ordered In₀.₅Ga₀.₅As₀.₅Sb₀.₅ (space group R3m), neutral point defect v_Ga, 28-site supercell
functional: DFT-PBE
mean outward relaxation of the nearest neighbours around the defect: -0.347 Å
largest host-atom relaxation distance: 0.356 Å

Ga₃In₃Se₄Te₂ (space group Cm), atomically thin sheet, thickness of 2 layers
functional: DFT (LDA)
remark: doubtful
ionization potential (IP): 5.48 eV

BiCsF₆ (space group R3̄), (112̄0) surface, d_slab = 12.4 Å
functional: HSE06@PBE
computed E_gap: 5.01 eV

θ-Al₂O₃ (space group C2/m), (100) surface, d_slab = 11.6 Å
functional: DFT-PBE
average distance from each atom to its closest neighbor: 1.798 Å
film thickness t from the outermost nuclear positions: 9.694 Å
shortest nearest-neighbor distance: 1.760 Å

ordered BiSbS₁.₅Te₁.₅ (space group Cm), atomically thin sheet, 1-layer-thick film
functional: HSE06@PBE
computed Eg^dir: 1.420 eV

CaLi₂SiO₄ (space group I4̄2m), (100) surface, d_slab = 7.5 Å
functional: DFT-r2SCAN
computed E_gap: 4.21 eV

AlScLa₂O₆ (space group R3̄)
functional: SevenNet-l3i5 (machine-learned potential)
E_form: -3.40 eV/atom

Al₂CS (space group R3m)
functional: PET-MAD-S 1.6+D3(BJ) (machine-learned potential)
elastic tensor component C44: 49.66 GPa